Simulation summary

[GGA-PBEsol] Mg2Hg2Se3Te (R3m) (remark: without LO-TO splitting): highest optical phonon frequency at Γ = 302 cm⁻¹
[GGA-PBEsol] Ag2NaAsSe4 (I-4), on the lattice of Ag2CuAsSe4 (remark: without LO-TO splitting): highest optical phonon frequency at Γ = 287 cm⁻¹